Calculated properties

DFT (LDA) predicts that Ge on the Ga site (Ge_Ga) in SrGa2B2O7 [R32] (x_Ge = 12.5%) has a total magnetic moment per cell of 0.984 μ_B and a highest spin magnetic moment among all atomic sites of 0.192 μ_B.